Relaxed structures from a DFT study of As on Ga's site at the P core of the 90° Shockley partial in GaP (F-43m)

They can include metastable forms and reference structures, such as a clean host or a free molecule. Learned potentials proposed many of the starting structures, and made any amorphous part.

The defect in the dipole's cell (AsGa287P288, charge -3, net moment 1 μB), relaxed in r2SCAN:
576
Lattice="18.8726 -18.9398 0.0166 21.1277 18.9398 -0.0294 0 0 15.4207" pbc="T T T"
P 19.639 -16.178 0.027
Ga 21.84 -15.38 0.024
P 15.069 -13.023 0.026
P 21.747 -13.017 0.016
Ga 17.297 -12.229 0.024
P 10.562 -9.863 0.031
P 17.279 -9.859 0.016
Ga 12.803 -9.056 0.011
Ga 19.51 -9.071 0.011
P 19.553 -6.707 0.007
Ga 28.344 -5.983 0.001
Ga 8.268 -5.878 0.024
Ga 15.102 -5.904 0.007
Ga 21.785 -5.909 0.001
P 34.784 -3.588 -0.006
P 8.178 -3.516 0.022
P 15.228 -3.543 0.001
P 21.913 -3.548 -0.002
Ga 30.531 -2.856 0.049
Ga 3.656 -2.753 0.022
Ga 17.5 -2.761 0.006
P 17.823 -0.412 0.006
P 36.673 -0.41 -0.012
Ga 34.386 0.314 0.044
Ga 1.06 0.397 0.031
Ga 20.056 0.4 0.001
P 34.061 2.704 0.019
P 20.335 2.757 0.001
P 27.098 2.761 -0.006
P 13.812 2.886 -0.006
Ga 36.278 3.541 0.011
Ga 16.005 3.604 0.001
Ga 22.583 3.556 0.007
P 16.078 5.944 -0.002
P 22.687 5.921 0.001
P 29.43 5.874 0.031
Ga 18.282 6.727 -0.006
Ga 24.931 6.703 0.011
Ga 31.684 6.673 0.02
P 18.299 9.079 -0.009
P 24.959 9.073 0.002
Ga 13.88 9.829 -0.015
Ga 20.508 9.874 -0.009
Ga 27.197 9.862 0.014
P 13.847 12.172 -0.009
P 20.465 12.232 -0.015
P 27.169 12.234 -0.001
Ga 16.029 13.004 -0.022
Ga 22.678 13.025 -0.011
P 22.569 15.384 -0.016
Ga 18.087 16.174 -0.025
P 3.309 -0.398 0.079
Ga 7.596 0.394 0.056
Ga 29.422 3.479 0.079
Ga 13.378 0.589 0.238
P 30.997 -0.655 0.365
Ga 11.158 0.59 1.3
P 11.772 -3.431 1.795
P 10.551 2.836 1.828
P 18.428 -13.016 1.949
P 25.044 -12.977 1.917
Ga 20.643 -12.226 1.943
P 13.913 -9.872 1.944
P 20.616 -9.863 1.937
P 27.222 -9.852 1.91
Ga 16.155 -9.073 1.946
Ga 22.829 -9.063 1.933
Ga 29.441 -9.11 1.917
P 29.432 -6.781 1.918
P 16.2 -6.698 1.946
P 22.861 -6.707 1.931
P 9.452 -6.633 1.947
Ga 18.449 -5.915 1.938
Ga 25.08 -5.92 1.925
Ga 11.711 -5.819 1.882
P 18.579 -3.552 1.942
P 25.178 -3.564 1.93
Ga 27.399 -2.782 1.934
Ga 14.123 -2.702 1.909
Ga 20.834 -2.749 1.93
Ga 33.732 -2.726 1.94
P 21.124 -0.394 1.929
P 27.682 -0.429 1.925
Ga 23.395 0.398 1.908
Ga 37.758 0.394 1.915
P 17.044 2.749 1.922
P 4.073 2.766 1.933
P 23.697 2.758 1.926
Ga 25.987 3.526 1.949
Ga 6.241 3.615 1.897
Ga 19.258 3.554 1.929
Ga 12.715 3.676 1.897
P 32.8 5.816 1.939
P 19.365 5.917 1.92
P 26.054 5.905 1.938
P 12.765 6.003 1.916
Ga 14.981 6.726 1.916
Ga 21.586 6.716 1.926
Ga 8.371 6.752 1.873
P 14.985 9.068 1.914
P 21.618 9.081 1.919
P 28.338 9.064 1.943
Ga 17.186 9.864 1.912
Ga 23.843 9.877 1.926
P 17.143 12.214 1.903
P 23.814 12.243 1.92
Ga 19.34 13.016 1.909
Ga 26.043 13.046 1.928
P 19.225 15.368 1.898
Ga 21.416 16.172 1.906
P 21.123 18.533 1.915
P 16.315 -16.178 1.959
Ga 18.525 -15.379 1.956
Ga 13.908 -12.266 1.957
Ga 9.444 -9.034 1.962
Ga 31.633 -6.006 1.955
P 31.603 -3.694 1.975
P 4.828 -3.527 1.956
Ga 7.059 -2.682 1.987
P 14.626 -0.387 1.979
P 33.338 -0.433 1.981
Ga 4.453 0.409 1.992
Ga 16.823 0.388 1.953
P 30.507 2.634 2.015
Ga 32.848 3.384 1.964
Ga 28.318 6.666 1.971
P 6.741 -0.326 2.107
Ga 29.961 0.296 2.164
P 11.308 -0.35 3.524
Ga 26.125 -9.088 3.843
P 12.815 -6.638 3.841
Ga 28.343 -6.015 3.844
P 34.845 -3.6 3.837
Ga 10.753 -2.644 3.773
Ga 34.548 0.35 3.768
P 13.741 2.762 3.81
P 7.283 2.892 3.845
Ga 15.952 3.535 3.839
Ga 9.478 3.664 3.773
P 16.053 5.892 3.832
P 9.47 6.002 3.793
Ga 18.261 6.697 3.842
Ga 11.676 6.756 3.841
P 11.67 9.088 3.839
P 18.289 9.055 3.832
Ga 13.89 9.826 3.846
Ga 20.498 9.86 3.843
P 13.871 12.159 3.85
P 20.461 12.219 3.834
Ga 16.051 12.997 3.836
Ga 22.67 13.016 3.843
P 22.555 15.374 3.836
Ga 18.14 16.172 3.841
P 19.647 -16.175 3.883
Ga 21.85 -15.377 3.88
P 15.079 -13.022 3.88
P 21.749 -13.018 3.87
Ga 17.304 -12.229 3.876
Ga 23.952 -12.22 3.859
P 10.56 -9.877 3.883
P 17.283 -9.862 3.87
P 23.917 -9.867 3.857
Ga 19.512 -9.073 3.865
Ga 12.792 -9.035 3.863
P 26.13 -6.751 3.85
P 19.553 -6.712 3.863
Ga 15.082 -5.879 3.872
Ga 21.78 -5.909 3.859
Ga 8.338 -5.774 3.879
P 28.369 -3.701 3.853
P 21.902 -3.552 3.86
P 15.179 -3.508 3.878
P 8.358 -3.359 3.882
Ga 30.549 -2.907 3.925
Ga 3.634 -2.762 3.871
Ga 24.135 -2.753 3.863
Ga 17.474 -2.746 3.868
P 3.308 -0.402 3.875
P 17.804 -0.397 3.918
P 24.406 -0.402 3.857
P 36.798 -0.411 3.885
Ga 26.666 0.34 3.883
Ga 1.075 0.401 3.862
Ga 13.518 0.384 3.886
Ga 20.054 0.4 3.873
P 27.077 2.705 3.888
P 34.085 2.711 3.883
P 20.343 2.759 3.853
Ga 36.294 3.547 3.859
Ga 22.592 3.555 3.852
P 29.434 5.827 3.911
P 22.696 5.926 3.85
Ga 24.939 6.72 3.857
Ga 31.681 6.655 3.865
P 24.976 9.096 3.852
Ga 27.221 9.899 3.862
P 27.221 12.291 3.851
Ga 29.418 3.408 3.954
Ga 7.73 0.585 4.106
P 30.188 -0.644 4.311
Ga 9.946 0.579 5.169
P 27.846 -0.491 5.707
P 33.561 -0.451 5.734
P 10.521 2.825 5.682
Ga 12.723 3.576 5.745
Ga 8.376 6.744 5.736
P 14.999 9.009 5.746
P 17.168 12.18 5.746
P 16.319 -16.178 5.823
Ga 18.531 -15.38 5.817
P 18.428 -13.015 5.806
P 25.044 -12.975 5.798
Ga 13.939 -12.231 5.804
Ga 20.644 -12.226 5.8
P 13.925 -9.851 5.79
P 20.615 -9.864 5.794
P 27.229 -9.852 5.768
Ga 16.165 -9.067 5.795
Ga 22.829 -9.063 5.783
Ga 29.444 -9.097 5.783
Ga 9.44 -9.039 5.806
P 29.441 -6.764 5.779
P 16.207 -6.7 5.788
P 22.861 -6.709 5.786
P 9.449 -6.639 5.804
Ga 31.654 -6.024 5.799
Ga 18.453 -5.918 5.789
Ga 25.08 -5.923 5.779
Ga 11.705 -5.823 5.786
P 31.631 -3.694 5.845
P 4.803 -3.553 5.793
P 18.581 -3.559 5.787
P 25.179 -3.577 5.79
P 11.757 -3.43 5.782
Ga 20.831 -2.755 5.788
Ga 27.389 -2.771 5.761
Ga 33.765 -2.814 5.765
Ga 7.019 -2.698 5.791
Ga 14.078 -2.682 5.826
P 21.117 -0.401 5.789
Ga 4.297 0.4 5.835
Ga 16.662 0.399 5.834
Ga 23.349 0.407 5.775
Ga 37.836 0.405 5.797
P 4.067 2.769 5.796
P 17.018 2.751 5.777
P 23.677 2.764 5.785
Ga 19.247 3.546 5.774
Ga 25.957 3.546 5.785
Ga 32.924 3.502 5.813
Ga 6.244 3.616 5.794
P 12.755 5.929 5.752
P 19.355 5.912 5.773
P 26.042 5.919 5.788
P 32.839 5.887 5.798
Ga 14.973 6.672 5.758
Ga 21.581 6.708 5.774
Ga 28.305 6.677 5.81
P 21.611 9.073 5.772
P 28.332 9.071 5.792
Ga 17.194 9.832 5.761
Ga 23.837 9.866 5.777
P 23.803 12.23 5.772
Ga 19.358 13.005 5.767
Ga 26.03 13.028 5.772
P 19.258 15.36 5.764
Ga 21.445 16.175 5.776
P 21.202 18.542 5.8
P 6.485 -0.382 5.863
P 14.369 -0.329 5.944
P 30.689 2.642 5.897
Ga 31.355 0.322 6.071
P 9.795 -0.374 7.375
Ga 10.401 -2.668 7.622
Ga 26.682 0.362 7.558
Ga 9.493 3.629 7.626
P 19.654 -16.174 7.747
Ga 21.851 -15.374 7.739
P 15.071 -13.022 7.738
P 21.756 -13.01 7.728
Ga 17.301 -12.228 7.735
Ga 23.95 -12.181 7.714
P 10.555 -9.868 7.738
P 17.278 -9.859 7.728
P 23.928 -9.833 7.711
Ga 12.797 -9.06 7.719
Ga 19.51 -9.071 7.723
Ga 26.145 -9.058 7.694
P 12.838 -6.678 7.695
P 19.548 -6.708 7.722
P 26.171 -6.709 7.702
Ga 8.265 -5.878 7.732
Ga 15.097 -5.906 7.716
Ga 21.779 -5.911 7.715
Ga 28.391 -5.944 7.705
P 34.865 -3.66 7.673
P 21.902 -3.552 7.722
P 28.454 -3.591 7.704
P 8.176 -3.516 7.731
P 15.221 -3.545 7.71
Ga 3.664 -2.755 7.74
Ga 17.49 -2.761 7.713
Ga 24.138 -2.745 7.71
P 17.808 -0.411 7.711
P 24.4 -0.396 7.693
P 36.774 -0.427 7.719
Ga 34.545 0.332 7.66
Ga 20.035 0.404 7.697
P 27.071 2.721 7.697
P 34.08 2.69 7.745
P 7.333 2.777 7.701
P 20.327 2.76 7.707
P 13.811 2.883 7.7
Ga 36.299 3.547 7.726
Ga 16.005 3.601 7.705
Ga 22.575 3.559 7.706
P 29.426 5.833 7.733
P 16.077 5.94 7.699
P 22.681 5.924 7.708
P 9.463 5.969 7.657
Ga 11.674 6.711 7.677
Ga 18.281 6.722 7.702
Ga 24.925 6.706 7.714
Ga 31.669 6.668 7.717
P 11.674 9.045 7.678
P 18.299 9.074 7.699
P 24.955 9.076 7.71
Ga 13.906 9.749 7.671
Ga 20.509 9.868 7.702
Ga 27.194 9.861 7.717
P 13.906 12.068 7.654
P 20.471 12.225 7.701
P 27.166 12.234 7.706
Ga 16.072 12.938 7.674
Ga 22.683 13.021 7.705
P 22.578 15.379 7.707
Ga 18.145 16.146 7.693
P 3.338 -0.399 7.81
Ga 1.103 0.403 7.778
Ga 7.594 0.392 7.767
Ga 29.402 3.417 7.768
Ga 30.691 -2.93 7.853
Ga 13.379 0.586 7.945
P 31.224 -0.628 8.41
Ga 11.159 0.585 9.009
P 33.27 -0.642 9.396
P 11.769 -3.43 9.505
P 10.551 2.83 9.538
P 25.043 -12.979 9.628
P 20.622 -9.859 9.647
P 27.218 -9.864 9.617
Ga 29.437 -9.151 9.622
Ga 22.837 -9.057 9.642
P 29.444 -6.826 9.609
P 22.874 -6.701 9.64
Ga 31.687 -6.237 9.613
Ga 18.44 -5.918 9.649
Ga 25.095 -5.915 9.628
Ga 11.709 -5.818 9.591
P 25.208 -3.561 9.642
Ga 33.755 -2.963 9.602
Ga 20.808 -2.751 9.638
Ga 27.429 -2.765 9.619
Ga 14.12 -2.701 9.619
P 21.065 -0.394 9.641
P 27.593 -0.414 9.556
Ga 23.308 0.413 9.6
P 4.078 2.765 9.649
P 17.04 2.754 9.635
P 23.675 2.764 9.633
Ga 25.968 3.53 9.633
Ga 6.243 3.614 9.609
Ga 19.255 3.556 9.64
Ga 12.716 3.668 9.607
P 32.786 5.827 9.641
P 19.36 5.918 9.634
P 26.045 5.908 9.64
P 12.766 5.993 9.625
Ga 8.368 6.741 9.583
Ga 14.987 6.702 9.629
Ga 21.583 6.715 9.637
P 14.995 9.037 9.627
P 21.615 9.079 9.634
P 28.334 9.064 9.644
Ga 17.192 9.846 9.63
Ga 23.842 9.874 9.638
P 17.153 12.197 9.628
P 23.815 12.24 9.636
Ga 19.349 13.003 9.629
Ga 26.044 13.043 9.64
P 19.24 15.358 9.63
Ga 21.429 16.169 9.632
P 21.128 18.531 9.649
P 16.328 -16.176 9.674
Ga 18.54 -15.373 9.671
P 18.431 -13.012 9.66
Ga 13.904 -12.266 9.664
Ga 20.648 -12.221 9.654
P 13.907 -9.873 9.653
Ga 16.151 -9.076 9.656
Ga 9.439 -9.032 9.667
P 16.192 -6.701 9.657
P 9.45 -6.632 9.655
P 31.674 -3.965 9.676
P 18.56 -3.554 9.653
P 4.832 -3.531 9.673
Ga 7.062 -2.685 9.701
P 14.625 -0.386 9.69
Ga 4.47 0.409 9.718
Ga 16.821 0.392 9.666
Ga 37.767 0.4 9.657
Ga 32.82 3.41 9.653
Ga 28.31 6.666 9.66
P 6.752 -0.328 9.825
P 30.472 2.628 9.751
Ga 29.774 0.328 10.041
P 11.31 -0.35 11.237
Ga 28.42 -6.004 11.538
P 28.507 -3.638 11.541
Ga 24.116 -2.76 11.549
Ga 10.755 -2.644 11.486
P 24.322 -0.401 11.538
P 36.594 -0.417 11.51
Ga 26.528 0.393 11.473
Ga 34.27 0.351 11.491
P 13.742 2.763 11.525
Ga 9.48 3.657 11.484
P 9.469 5.994 11.503
P 11.67 9.07 11.549
Ga 18.108 16.169 11.544
P 19.655 -16.172 11.598
Ga 21.858 -15.371 11.593
P 15.064 -13.032 11.587
P 21.755 -13.01 11.581
Ga 17.296 -12.236 11.584
Ga 23.96 -12.209 11.569
P 10.558 -9.867 11.589
P 17.278 -9.868 11.578
P 23.933 -9.85 11.566
Ga 19.508 -9.078 11.573
Ga 26.148 -9.067 11.55
Ga 12.791 -9.031 11.573
P 19.55 -6.715 11.569
P 26.179 -6.712 11.55
P 12.813 -6.635 11.551
Ga 15.079 -5.878 11.583
Ga 21.776 -5.914 11.562
Ga 8.34 -5.775 11.59
P 21.889 -3.556 11.559
P 34.818 -3.612 11.584
P 15.174 -3.507 11.591
P 8.361 -3.361 11.595
Ga 3.636 -2.764 11.588
Ga 17.465 -2.744 11.581
As 30.674 -2.721 11.555
P 3.307 -0.404 11.593
P 17.794 -0.395 11.637
Ga 1.074 0.403 11.586
Ga 13.52 0.384 11.601
Ga 20.04 0.404 11.598
P 27.055 2.726 11.584
P 34.041 2.721 11.56
P 20.338 2.761 11.568
P 7.284 2.888 11.557
Ga 15.953 3.537 11.558
Ga 36.283 3.536 11.557
Ga 22.586 3.56 11.564
P 16.05 5.896 11.56
P 22.694 5.928 11.564
P 29.418 5.866 11.613
Ga 11.675 6.74 11.552
Ga 18.26 6.697 11.562
Ga 24.939 6.718 11.566
Ga 31.675 6.67 11.573
P 18.286 9.056 11.559
P 24.977 9.094 11.563
Ga 13.902 9.772 11.57
Ga 20.497 9.857 11.561
Ga 27.221 9.898 11.568
P 13.885 12.092 11.572
P 20.458 12.217 11.559
P 27.223 12.289 11.562
Ga 16.046 12.974 11.559
Ga 22.67 13.013 11.56
P 22.557 15.372 11.559
Ga 29.395 3.469 11.667
Ga 7.737 0.584 11.822
P 29.613 -0.515 12.341
Ga 9.951 0.58 12.884
P 27.646 -0.495 13.325
P 10.524 2.826 13.396
Ga 8.373 6.739 13.444
P 16.295 -16.181 13.519
Ga 18.516 -15.387 13.519
P 18.419 -13.021 13.515
P 25.042 -12.977 13.509
Ga 13.943 -12.22 13.516
Ga 20.638 -12.231 13.508
P 20.611 -9.868 13.502
P 27.222 -9.858 13.479
P 13.928 -9.842 13.498
Ga 16.168 -9.063 13.505
Ga 22.826 -9.07 13.49
Ga 29.437 -9.117 13.489
Ga 9.443 -9.037 13.52
P 29.422 -6.785 13.496
P 16.209 -6.697 13.497
P 22.858 -6.715 13.487
P 9.451 -6.638 13.516
Ga 31.624 -6.059 13.478
Ga 18.455 -5.917 13.498
Ga 25.079 -5.944 13.479
Ga 11.707 -5.821 13.498
P 31.557 -3.72 13.508
P 4.806 -3.556 13.505
P 18.582 -3.557 13.494
P 25.165 -3.597 13.464
P 11.758 -3.429 13.495
Ga 20.831 -2.754 13.494
Ga 27.377 -2.832 13.461
Ga 33.684 -2.776 13.488
Ga 7.022 -2.699 13.503
Ga 14.079 -2.68 13.541
P 21.126 -0.4 13.507
P 33.325 -0.428 13.45
Ga 4.301 0.4 13.546
Ga 23.359 0.414 13.502
Ga 37.696 0.39 13.467
P 4.068 2.769 13.507
P 17.019 2.752 13.495
P 23.676 2.768 13.498
Ga 19.248 3.546 13.492
Ga 25.95 3.55 13.5
Ga 32.916 3.536 13.529
Ga 6.244 3.615 13.505
Ga 12.726 3.579 13.46
P 12.755 5.933 13.469
P 19.358 5.912 13.489
P 26.043 5.922 13.5
P 32.843 5.912 13.5
Ga 14.97 6.684 13.489
Ga 21.583 6.707 13.491
Ga 28.302 6.696 13.526
P 14.99 9.025 13.498
P 21.614 9.072 13.487
P 28.331 9.083 13.504
Ga 17.186 9.846 13.485
Ga 23.841 9.863 13.49
P 17.146 12.199 13.486
P 23.806 12.227 13.485
Ga 19.339 13.017 13.48
Ga 26.033 13.025 13.484
P 19.225 15.377 13.477
Ga 21.419 16.181 13.481
P 21.109 18.543 13.473
P 6.488 -0.383 13.575
Ga 16.663 0.4 13.556
P 30.666 2.761 13.595
P 14.37 -0.327 13.661
Ga 31.09 0.437 13.808
P 9.797 -0.374 15.088
Ga 10.403 -2.668 15.334
Ga 9.495 3.636 15.337
Ga 23.941 -12.192 15.425
P 23.914 -9.847 15.421
Ga 26.127 -9.079 15.408
P 12.843 -6.675 15.406
P 26.135 -6.739 15.413
P 28.359 -3.652 15.409
Ga 24.156 -2.75 15.411
P 24.485 -0.397 15.385
Ga 26.775 0.416 15.384
P 7.336 2.78 15.411
P 9.464 5.977 15.368
Ga 11.675 6.726 15.391
P 11.669 9.064 15.396
